DFT results

1. HfZr₂TiS₄O₄ (space group C2): SevenNet-l3i5 (machine-learned potential) energy of formation -2.14 eV/atom
2. MgHg2Se3 (space group Imm2): r2SCAN+SOC (remark: doubtful: it includes the strain energy of another functional's geometry) energy of formation -0.66 eV/atom
3. Ni₂In₃ (112̄0) (space group P3̄m1), 6.5 Å slab: HISS theoretical band gap 0.00 eV
4. Sc₃GeTe₂ (001) (space group Fddd), 12.0 Å slab: HSE06 hybrid DFT work function 3.61 eV
5. Pd₂BiTe₃ (space group P3̄m1), P substituting for Te, 1 out of 18: PET-OMAD-S (machine-learned potential) substitution energy 0.63 eV
6. InAl₄As₃Sb₂ (100) (space group C2), 18.8 Å slab: DFT (PBEsol) electron affinity 4.34 eV
7. Rb₂TiBr₆ (space group Fm3̄m), neutral native Br interstitial, 36 atoms per supercell: r2SCAN meta-GGA largest shift of a host atom 1.880 Å
8. InAl4PSb4 (space group I-4), (100) surface, 19.2 Å film: HSE06 hybrid DFT ionization energy 5.33 eV
9. CoNi₂Cu (space group P4/mmm): DFT-LDA net moment 0.63 μB/atom
10. MoIr₇ (space group Fm3̄m), Co substituting for Ir (next to 12 Ir), 1 out of 28: r2SCAN meta-GGA (remark: doubtful) net spin moment of the cell 0.974 μB, largest spin moment on one atom 1.891 μB
11. TiTa3Nb2C3 (space group P3m1), neutral Ta-on-Nb antisite (site 1 of 2), 36-atom cell: r2SCAN meta-GGA mean outward shift of the defect site's first shell of neighbours -0.010 Å, largest shift of a host atom 0.010 Å
12. ordered Zn₀.₇₅Hg₀.₂₅Se (space group Cm): DFT (PBEsol) bulk modulus 60 GPa
13. Zr3CoNi2Al3 (space group P-62m): DFT-LDA density of states within about 0.2 eV of the Fermi level 0.735 states/eV per atom
14. V₂Se₃ (010) (space group Cm), 20.6 Å slab: DFT (PBEsol) mean distance to the nearest neighbour 2.419 Å, distance between the film's outermost nuclei 19.48 Å, shortest distance between two atoms 2.344 Å
15. Pd₂Au₈Ag (space group C2/m): PET-OMat-S (machine-learned potential) energy of formation -0.09 eV/atom
16. MgAg5Ga6 (space group C2/m): DFT (PBEsol) density of states within about 0.4 eV of the Fermi level 0.332 states/eV per atom
17. TaW₂S₃Se₃ (space group Cm), free-standing 2D crystal, 2 ML: DFT-LDA (remark: doubtful) work function 5.47 eV
18. CoRuP2 (space group P21/m), (001) surface, 11.5 Å film: optPBE-vdW (remark: doubtful: it includes the strain energy of another functional's geometry) surface energy 1.66 J/m2
19. Ca3Cu8Ga3 (space group P-1), Sc substituting for Ca (15-fold site), 1 in 6: r2SCAN meta-GGA lattice constant a 4.174 Å, lattice constant b 7.801 Å, lattice constant c 7.904 Å, mean distance from the doped site to its 15 nearest neighbours 2.977 Å, change in volume per atom -2.080 %
20. Pb₂HgS₃ (001) (space group C2/m), 12.0 Å slab: HISS+SOC theoretical smallest direct gap 1.961 eV
21. Ca₂Zn₄Ga₃Al (space group P4̄m2), Cd substituting for Zn (site 2 of 3), 1 out of 16: DFT (PBEsol) lattice constant a 4.087 Å, lattice constant c 11.13 Å, mean distance from the doped site to its 4 nearest neighbours 2.646 Å, change in volume per atom 1.059 %
22. Ba₃Au₂Ge₄ (space group C2/m): PET-OMat-S (machine-learned potential) energy of formation -0.64 eV/atom
23. Ag₈In₃ (space group C2/m): PET-OMAD-S (machine-learned potential) energy of formation -0.05 eV/atom
24. Sr₂CaBN₃ (110) (space group P4/mmm), 5.2 Å slab: HISS theoretical band gap 2.09 eV
25. Zr6ZnSb2 (space group P-62m), (10-10) surface, 13.2 Å film: DFT (PBEsol) density of states within about 0.2 eV of the Fermi level 1.005 states/eV per atom
26. KLiHgF6 (space group P312): PET-MAD-S 1.6 (machine-learned potential) (remark: without LO-TO splitting) top optical phonon 467 cm-1
27. C40 NbSi₂ (112̄0) (space group P6₄22), 8.7 Å slab: SevenNet-0 (machine-learned potential) surface energy 1.53 J/m2
28. Zr₂Mo₃Ge₄ (010) (space group P2₁/c), 10.2 Å slab: HSEsol (remark: doubtful: it includes the strain energy of another functional's geometry) surface energy 2.13 J/m2
29. CaAuBiSe3 (space group P21/m), (100) surface, 15.1 Å film: PBEsol+D3 electron affinity 4.33 eV
30. V₃Mo₈ (100) (space group C2/m), 14.1 Å slab: DFT (PBEsol) surface energy 3.41 J/m2
31. 1T-SnSe₂ (space group P3̄m1): r2SCAN+D3(BJ) lattice constant a 3.824 Å, lattice constant c 6.227 Å; vs observed: a = 3.799 Å (CdI2 type (C6))
32. Sc₆Sb₅Te (010) (space group C2/m), 12.3 Å slab: HSE06 hybrid DFT work function 3.98 eV